Computed values

## CSe2 [P4_2/mnm], under 6 GPa
SCAN+rVV10 results
theoretical band-gap energy: 1.1 eV

## HfTi7O16 [P1], +1% uniaxial strain parallel to [001]
GFN1-xTB (tight binding) results
theoretical band-gap energy: 2.0 eV